Simulation summary

According to r2SCAN+rVV10, a supported Mn_2 cluster on a graphene sheet (lowest heaped or upright form) has a minimum intra-cluster Mn-Mn bond length of 2.43 Å, a nearest-neighbour distance to surface C of 2.25 Å, a Σq_Bader over the cluster atoms of 0.79 e, a Hirshfeld-partitioned net spin moment on the supported cluster of 1.3 Bohr magnetons and a binding energy of the cluster to the surface, relative to the free cluster in the same frozen geometry (positive if bound) of 0.70 eV.
According to r2SCAN+rVV10, a 2-atom Mn cluster on bare GaN(10-10) (lowest flat-lying form) has a minimum intra-cluster Mn-Mn bond length of 2.72 Å, a nearest-neighbour distance to surface N of 2.04 Å, a Σq_Bader over the cluster atoms of 1.01 e, a Hirshfeld-partitioned net spin moment on the supported cluster of 0.0 Bohr magnetons and a binding energy of the cluster to the surface, relative to the free cluster in the same frozen geometry (positive if bound) of 4.61 eV.